According to HISS + transition-state theory with r2SCAN prefactors, H_i in low-density a-InGaZnO4 (ρ = 5.53 g/cm³) (168-atom model no. 5) (remark: a learned potential made the glass; the activation energy is too high, to judge by measurements) has a log10 of the defect diffusion coefficient in cm²/s at 100 °C, with the Fermi level at the CBM and trapping at charge -1 of -24.0, a log10 of the defect diffusion coefficient in cm²/s at 200 °C, with the Fermi level at the CBM and trapping at charge -1 of -19.1, a log10 of the defect diffusion coefficient in cm²/s at 300 °C, with the Fermi level at the CBM and trapping at charge -1 of -15.9 and a log10 of the defect diffusion coefficient in cm²/s at 400 °C, with the Fermi level at the CBM and trapping at charge -1 of -13.7.